crystal  symmetry  method  mean atomic volume [Å³ per atom]
Al2PN  P-4m2  PET-OMAD-S (machine-learned potential)  14.8